Calculated properties

* FeNb4Te4 (space group P4/mcc), double counting: fixed, bands: pbesol, kelvin: 600: PBEsol+DMFT at 600 K with a fixed double counting, paramagnetic DMFT spectral gap in the paramagnetic state 0.0 eV, DMFT mass renormalization 1.50, electronic specific heat coefficient γ per formula unit from dynamical mean-field theory 32.7 mJ/(mol K²), maximum persistent local magnetic moment along one axis in the paramagnetic state (DMFT) 0.70 μB, highest DMFT-calculated instantaneous local moment along the quantization axis 1.91 μB
* VNiB (space group Pnma), double counting: fixed, bands: pbesol, kelvin: 600: PBEsol+DMFT at 600 K with a fixed double counting, paramagnetic DMFT spectral gap in the paramagnetic state 0.0 eV, DMFT mass renormalization 1.25, electronic specific heat coefficient γ per formula unit from dynamical mean-field theory 1.6 mJ/(mol K²), maximum persistent local magnetic moment along one axis in the paramagnetic state (DMFT) 0.14 μB, highest DMFT-calculated instantaneous local moment along the quantization axis 1.81 μB
* Ti4Ta7Mn (space group P4/mmm), double counting: fixed, bands: r2scan, kelvin: 600: r2SCAN+DMFT at 600 K with a fixed double counting, paramagnetic DMFT spectral gap in the paramagnetic state 0.0 eV, DMFT mass renormalization 1.27, electronic specific heat coefficient γ per formula unit from dynamical mean-field theory 57.2 mJ/(mol K²), long-time local moment from DMFT 1.53 μB, instantaneous local moment from dynamical mean-field theory 2.53 μB
* L12 Co3Pt, u: 6.9, double counting: fixed, bands: r2scan, kelvin: 600: r2SCAN+DMFT at 600 K with U = 6.9 eV and a fixed double counting, paramagnetic DMFT spectral gap in the paramagnetic state 0.0 eV, maximum persistent local magnetic moment along one axis in the paramagnetic state (DMFT) 0.80 μB, highest DMFT-calculated instantaneous local moment along the quantization axis 1.61 μB
* Mn2AlC (space group P6_3/mmc), j: 0.95, double counting: fixed, bands: r2scan, kelvin: 600: r2SCAN+DMFT at 600 K with J = 0.95 eV and a fixed double counting, paramagnetic DMFT spectral gap in the paramagnetic state 0.0 eV, maximum persistent local magnetic moment along one axis in the paramagnetic state (DMFT) 1.80 μB, highest DMFT-calculated instantaneous local moment along the quantization axis 2.58 μB
* NiTi2N3 (space group C2/m), double counting: fixed, bands: pbesol, kelvin: 600: PBEsol+DMFT at 600 K with a fixed double counting, paramagnetic DMFT spectral gap in the paramagnetic state 0.3 eV, maximum persistent local magnetic moment along one axis in the paramagnetic state (DMFT) 0.92 μB, highest DMFT-calculated instantaneous local moment along the quantization axis 1.35 μB
* Nb4Fe5Ge3 (space group C2/m), double counting: fixed, bands: pbesol, kelvin: 600: PBEsol+DMFT at 600 K with a fixed double counting, paramagnetic DMFT spectral gap in the paramagnetic state 0.0 eV, DMFT mass renormalization 2.46, electronic specific heat coefficient γ per formula unit from dynamical mean-field theory 123.8 mJ/(mol K²), maximum persistent local magnetic moment along one axis in the paramagnetic state (DMFT) 1.19 μB, highest DMFT-calculated instantaneous local moment along the quantization axis 2.08 μB
* CrNb5O6 (space group P4/mmm), double counting: following, bands: pbesol, kelvin: 600: PBEsol+DMFT at 600 K, paramagnetic DMFT spectral gap in the paramagnetic state 0.0 eV, long-time local moment from DMFT 2.93 μB, instantaneous local moment from dynamical mean-field theory 3.29 μB
* Mn2TaAl (space group Fm-3m), double counting: fixed, bands: r2scan, kelvin: 600: r2SCAN+DMFT at 600 K with a fixed double counting, paramagnetic DMFT spectral gap in the paramagnetic state 0.0 eV, maximum persistent local magnetic moment along one axis in the paramagnetic state (DMFT) 0.72 μB, highest DMFT-calculated instantaneous local moment along the quantization axis 1.96 μB
* Co2Al (space group Pnma), double counting: fixed, bands: r2scan, kelvin: 600: r2SCAN+DMFT at 600 K with a fixed double counting, paramagnetic DMFT spectral gap in the paramagnetic state 0.0 eV, maximum persistent local magnetic moment along one axis in the paramagnetic state (DMFT) 0.35 μB, highest DMFT-calculated instantaneous local moment along the quantization axis 1.43 μB
* Mg2HfVN4 (space group I-4m2), double counting: fixed, bands: pbesol, kelvin: 600: PBEsol+DMFT at 600 K with a fixed double counting, paramagnetic DMFT spectral gap in the paramagnetic state 0.0 eV, DMFT mass renormalization 1.74, electronic specific heat coefficient γ per formula unit from dynamical mean-field theory 19.5 mJ/(mol K²), maximum persistent local magnetic moment along one axis in the paramagnetic state (DMFT) 0.75 μB, highest DMFT-calculated instantaneous local moment along the quantization axis 1.74 μB
* Y2Fe3CoSi4 (space group P4/nmm), double counting: fixed, bands: r2scan, kelvin: 600: r2SCAN+DMFT at 600 K with a fixed double counting, paramagnetic DMFT spectral gap in the paramagnetic state 0.0 eV, maximum persistent local magnetic moment along one axis in the paramagnetic state (DMFT) 1.09 μB, highest DMFT-calculated instantaneous local moment along the quantization axis 2.00 μB
* BaNdV2O6 (space group P4/mmm), double counting: following, bands: r2scan, kelvin: 600: r2SCAN+DMFT at 600 K, paramagnetic (remark: 4f levels left out; 4f moments left out) DMFT spectral gap in the paramagnetic state 0.0 eV, maximum persistent local magnetic moment along one axis in the paramagnetic state (DMFT) 0.99 μB, highest DMFT-calculated instantaneous local moment along the quantization axis 1.75 μB
* Ti2GaN MAX phase: r2SCAN+DMFT at 600 K with a fixed double counting, paramagnetic DMFT spectral gap in the paramagnetic state 0.0 eV, DMFT mass renormalization 1.16, electronic specific heat coefficient γ per formula unit from dynamical mean-field theory 4.7 mJ/(mol K²), highest DMFT-calculated instantaneous local moment along the quantization axis 1.53 μB, maximum persistent local magnetic moment along one axis in the paramagnetic state (DMFT) 0.07 μB
* Ti4MnAl3 (space group P4/mmm), double counting: fixed, bands: pbesol, kelvin: 600: PBEsol+DMFT at 600 K with a fixed double counting, paramagnetic DMFT spectral gap in the paramagnetic state 0.0 eV, long-time local moment from DMFT 2.56 μB, instantaneous local moment from dynamical mean-field theory 3.03 μB
* Mn2Al5 (space group P6_3/mmc), double counting: fixed, bands: pbesol, kelvin: 600: PBEsol+DMFT at 600 K with a fixed double counting, paramagnetic DMFT spectral gap in the paramagnetic state 0.0 eV, maximum persistent local magnetic moment along one axis in the paramagnetic state (DMFT) 1.63 μB, highest DMFT-calculated instantaneous local moment along the quantization axis 2.41 μB
* MnAl12 (space group Im-3): r2SCAN+DMFT at 600 K with a fixed double counting, paramagnetic DMFT spectral gap in the paramagnetic state 0.0 eV, DMFT mass renormalization 1.07, electronic specific heat coefficient γ per formula unit from dynamical mean-field theory 6.4 mJ/(mol K²), highest DMFT-calculated instantaneous local moment along the quantization axis 1.90 μB, maximum persistent local magnetic moment along one axis in the paramagnetic state (DMFT) 0.16 μB
* ZrTiMn4 (space group P6_3mc), double counting: fixed, bands: r2scan, kelvin: 600: r2SCAN+DMFT at 600 K with a fixed double counting, paramagnetic DMFT spectral gap in the paramagnetic state 0.0 eV, DMFT mass renormalization 1.41, electronic specific heat coefficient γ per formula unit from dynamical mean-field theory 24.4 mJ/(mol K²), maximum persistent local magnetic moment along one axis in the paramagnetic state (DMFT) 0.47 μB, highest DMFT-calculated instantaneous local moment along the quantization axis 2.03 μB
* FeCoNi2B2 (space group P-42m), double counting: fixed, bands: r2scan, kelvin: 600: r2SCAN+DMFT at 600 K with a fixed double counting, paramagnetic DMFT spectral gap in the paramagnetic state 0.0 eV, maximum persistent local magnetic moment along one axis in the paramagnetic state (DMFT) 0.86 μB, highest DMFT-calculated instantaneous local moment along the quantization axis 1.91 μB
* K2VMnH6 (space group Fm-3m), double counting: fixed, kelvin: 600: PBEsol+DMFT at 600 K with a fixed double counting, paramagnetic DMFT spectral gap in the paramagnetic state 0.9 eV, maximum persistent local magnetic moment along one axis in the paramagnetic state (DMFT) 4.30 μB, highest DMFT-calculated instantaneous local moment along the quantization axis 4.36 μB
* Mo2N (dimolybdenum nitride) (space group Fd-3m), double counting: following, bands: r2scan, kelvin: 600: r2SCAN+DMFT at 600 K, paramagnetic DMFT spectral gap in the paramagnetic state 0.0 eV, DMFT mass renormalization 1.10, electronic specific heat coefficient γ per formula unit from dynamical mean-field theory 4.3 mJ/(mol K²), maximum persistent local magnetic moment along one axis in the paramagnetic state (DMFT) 0.09 μB, highest DMFT-calculated instantaneous local moment along the quantization axis 1.72 μB; vs experiment: Mo2N (phase not stated): band gap 0 eV (a metal, no gap)
* CoNi (space group R-3m), double counting: fixed, bands: pbesol, kelvin: 600: PBEsol+DMFT at 600 K with a fixed double counting, paramagnetic DMFT spectral gap in the paramagnetic state 0.0 eV, DMFT mass renormalization 2.07, electronic specific heat coefficient γ per formula unit from dynamical mean-field theory 26.8 mJ/(mol K²), maximum persistent local magnetic moment along one axis in the paramagnetic state (DMFT) 0.80 μB, highest DMFT-calculated instantaneous local moment along the quantization axis 1.63 μB
* SrNi5 (space group P6/mmm), double counting: fixed, kelvin: 600: r2SCAN+DMFT at 600 K with a fixed double counting, paramagnetic DMFT spectral gap in the paramagnetic state 0.0 eV, maximum persistent local magnetic moment along one axis in the paramagnetic state (DMFT) 0.20 μB
* Co2NiCu5 (space group R-3m), double counting: fixed, bands: pbesol, kelvin: 600: PBEsol+DMFT at 600 K with a fixed double counting, paramagnetic DMFT spectral gap in the paramagnetic state 0.0 eV, DMFT mass renormalization 2.40, electronic specific heat coefficient γ per formula unit from dynamical mean-field theory 90.1 mJ/(mol K²), maximum persistent local magnetic moment along one axis in the paramagnetic state (DMFT) 1.00 μB, highest DMFT-calculated instantaneous local moment along the quantization axis 1.65 μB
* Li15PdTe8 (space group P42/mcm), double counting: fixed, bands: r2scan, kelvin: 600: r2SCAN+DMFT at 600 K with a fixed double counting, paramagnetic DMFT spectral gap in the paramagnetic state 0.0 eV, DMFT mass renormalization 1.10, electronic specific heat coefficient γ per formula unit from dynamical mean-field theory 5.9 mJ/(mol K²), maximum persistent local magnetic moment along one axis in the paramagnetic state (DMFT) 0.10 μB, highest DMFT-calculated instantaneous local moment along the quantization axis 0.70 μB
* CoNi8Si2 (space group Immm), double counting: fixed, bands: pbesol, kelvin: 600: PBEsol+DMFT at 600 K with a fixed double counting, paramagnetic DMFT spectral gap in the paramagnetic state 0.0 eV, maximum persistent local magnetic moment along one axis in the paramagnetic state (DMFT) 1.41 μB, highest DMFT-calculated instantaneous local moment along the quantization axis 1.79 μB
* Ti4O5N (space group I2_12_12_1), double counting: fixed, bands: r2scan, kelvin: 600: r2SCAN+DMFT at 600 K with a fixed double counting, paramagnetic DMFT spectral gap in the paramagnetic state 0.0 eV, maximum persistent local magnetic moment along one axis in the paramagnetic state (DMFT) 0.78 μB, highest DMFT-calculated instantaneous local moment along the quantization axis 1.34 μB
* VNi2Sn2 (space group P2_1/c), j: 0.32, double counting: fixed, bands: pbesol, kelvin: 600: PBEsol+DMFT at 600 K with J = 0.32 eV and a fixed double counting, paramagnetic DMFT spectral gap in the paramagnetic state 0.0 eV, DMFT mass renormalization 1.50, electronic specific heat coefficient γ per formula unit from dynamical mean-field theory 21.4 mJ/(mol K²), maximum persistent local magnetic moment along one axis in the paramagnetic state (DMFT) 0.66 μB, highest DMFT-calculated instantaneous local moment along the quantization axis 1.87 μB
* Cr6CoGa3 (space group P4/mmm), double counting: fixed, bands: pbesol, kelvin: 600: PBEsol+DMFT at 600 K with a fixed double counting, paramagnetic DMFT spectral gap in the paramagnetic state 0.0 eV, DMFT mass renormalization 2.40, electronic specific heat coefficient γ per formula unit from dynamical mean-field theory 91.5 mJ/(mol K²), maximum persistent local magnetic moment along one axis in the paramagnetic state (DMFT) 1.35 μB, highest DMFT-calculated instantaneous local moment along the quantization axis 2.46 μB
* ThFe2Ge2 (space group I4/mmm), double counting: fixed, bands: r2scan, kelvin: 600: r2SCAN+DMFT at 600 K with a fixed double counting, paramagnetic DMFT spectral gap in the paramagnetic state 0.0 eV, maximum persistent local magnetic moment along one axis in the paramagnetic state (DMFT) 0.67 μB, highest DMFT-calculated instantaneous local moment along the quantization axis 1.90 μB
* Ti2CoNi3ZnGa (space group R3m), double counting: fixed, bands: pbesol, kelvin: 600: PBEsol+DMFT at 600 K with a fixed double counting, paramagnetic DMFT spectral gap in the paramagnetic state 0.0 eV, DMFT mass renormalization 1.36, electronic specific heat coefficient γ per formula unit from dynamical mean-field theory 13.8 mJ/(mol K²), maximum persistent local magnetic moment along one axis in the paramagnetic state (DMFT) 0.29 μB, highest DMFT-calculated instantaneous local moment along the quantization axis 1.62 μB
* ThFe2GeC (space group Cmcm), double counting: fixed, bands: r2scan, kelvin: 600: r2SCAN+DMFT at 600 K with a fixed double counting, paramagnetic DMFT spectral gap in the paramagnetic state 0.0 eV, maximum persistent local magnetic moment along one axis in the paramagnetic state (DMFT) 0.66 μB, highest DMFT-calculated instantaneous local moment along the quantization axis 1.92 μB